DFT results

At the r2SCAN+rVV10 level, monoclinic PtNb2Te6 (C2/m) (at 2 GPa) shows a near-Fermi-level density of states (DOS, window half-width ≈ 0.2 eV) of 0.245 states/eV per atom.

According to rVV10+SOC, trigonal HfVSe3Te (P3m1) has a near-Fermi-level density of states (DOS, window half-width ≈ 0.2 eV) of 0.476 states/eV per atom, a max. atomic spin moment m_s of 1.295 μB and a highest atom-resolved orbital moment m_L in absolute value of 0.022 μB.

At the optB88-vdW level, orthorhombic ordered Zn0.6Hg0.4S0.8Te0.2 (Imm2) shows a near-Fermi-level density of states (DOS, window half-width ≈ 0.2 eV) of 0.031 states/eV per atom.

According to HSE06, tetragonal Pb2CaNAs (P4/mmm) has a near-Fermi-level density of states (DOS, window half-width ≈ 0.2 eV) of 0.212 states/eV per atom.

At the TM level, L12 PtNi3 (under biaxial strain of +2% in the (111) plane) shows a near-Fermi-level density of states (DOS, window half-width ≈ 0.2 eV) of 1.380 states/eV per atom, a mean Fermi velocity ⟨v_F⟩ of 2.665 10⁵ m/s, a spin polarisation near the Fermi level of -70.80 %, a max. atomic spin moment m_s of 0.778 μB, a strain energy per atom of 12.08 meV per atom and an avg. in-plane stress (+ = tension) of 8.634 GPa.

At the OFR2 level, tetragonal SrAu2GaAl (I-4m2) (with the lattice vectors of SrPt2GaAl) shows a near-Fermi-level density of states (DOS, window half-width ≈ 0.2 eV) of 0.468 states/eV per atom.

At the r²SCAN level, tetragonal Pt4Ni5 (I4/mmm) shows a near-Fermi-level density of states (DOS, window half-width ≈ 0.2 eV) of 1.176 states/eV per atom, a spin polarisation near the Fermi level of -70.99 % and a max. atomic spin moment m_s of 0.923 μB.

According to rSCAN, Cs2MgPbP2 (P-4m2) has a near-Fermi-level density of states (DOS, window half-width ≈ 0.2 eV) of 0.195 states/eV per atom.